First-principles data

r2SCAN predicts that NbNi₆Ga (space group Pm3̄m, No. 221) has a crystal density of 9.26 g/cm3, an E_coh of 4.94 eV/atom and a Fermi-level density of states of 0.152 per eV per atom.
r2SCAN gives the (100) surface of RhPt₅Cu₂Al₂ (space group Amm2, No. 38) a surface energy per unit area of 2.04 J/m².